Calculated properties

## F5 K1 Ni1 Pd1 [Amm2, No. 38]
r2SCAN+U results
heat of formation: -2.1 eV per atom

## Ga2 Mg4 Si1 Y2 [Pm, No. 6]
r²SCAN results
heat of formation: -0.5 eV per atom